Calculated properties

We ran r2SCAN on Lu3O4I (space group P4/mmm) and found that its calculated lowest direct bandgap is 1.683 eV.
When RuN3O3I (space group P63mc) is calculated with HSE06+D3 (remark: doubtful), the mh* (harmonic average over directions) is 3.555 m_e.